First-principles data

formula; symmetry; system; theory; remark; step dipole moment per period (positive if it lowers the work function) [D]
cobalt; Fm-3m, cubic; [011]-oriented step edge on the (100) face, unreconstructed, one layer high, from the vicinal (5 -1 1) surface with terraces 6.1 Å wide; GGA-PBEsol; such dipoles came out smaller than the few measured ones; 0.093